{"formula": "Na2MgSn(0001)", "sg": "P63/mmc", "xc": "r2SCAN", "ionization potential (IP) [eV]": 2.25}
{"formula": "SnO(SO4)", "sg": "Pnma", "case": "(011) surface", "xc": "r2SCAN", "ionization potential (IP) [eV]": 9.40}
{"formula": "BiAsO3(110)", "sg": "P21212", "xc": "r2SCAN", "ionization potential (IP) [eV]": 5.62}
{"formula": "CuAl2PN4(110)", "sg": "Pmn21", "xc": "r²SCAN+rVV10", "ionization potential (IP) [eV]": 4.74}